Calculated properties

Al3NAs2 (space group P3m1) by MACE-MPA-0 (machine-learned potential) -> energy of formation -0.48 eV/atom
sodium iron hafnium oxide NaFeHf2O6 (space group Amm2) by PBEsol (remark: not the ground state) -> energy of formation -2.51 eV/atom
cesium copper iodide CsCuI3 (space group P6_3/mmc) by PBE -> energy of formation -0.77 eV/atom
cerium gallium boride CeGa3B3 (space group R3m) by r2SCAN (remark: doubtful: it includes the strain energy of another functional's geometry) -> energy of formation 0.06 eV/atom
lead hafnium tin oxide Pb2HfSnO6 (space group P4/mmm) by PBE (remark: doubtful: it includes the strain energy of another functional's geometry) -> energy of formation -1.92 eV/atom
ScSbSe2Te (space group R3m) by LDA -> energy of formation -0.86 eV/atom
molybdenum rhenium selenide Mo3ReSe8 (space group Pmm2) by rVV10 -> energy of formation -0.46 eV/atom
tantalum niobium carbide Ta3NbC4 (space group Pm-3m) by MACE-MPA-0 (machine-learned potential) -> energy of formation -0.61 eV/atom